PET-OMAD-S (machine-learned potential) predicts that ScTaC<sub>2</sub> [Fd-3m, No. 227] has an average volume per atom of 11.4 Å3/atom.